Calculated properties

ordered GaAs$_{0.875}$P$_{0.125}$(311) slab [#216] by DFT-r2SCAN -> surface formation energy 0.91 J m-2
La2 N1 S1(10-13) slab [#194] by DFT-r2SCAN -> E$_{vac}$ − E$_F$ 2.49 eV
Co1 O12 Rb2 Te3 [#2] by r2SCAN+U -> D$_{calc}$ 4.60 g/cm^3, decomposition energy ΔE$_d$ (compound minus competing phases) -32 meV/atom
SrO2 [P3121], (10-12) surface by DFT-r2SCAN -> IP 3.69 eV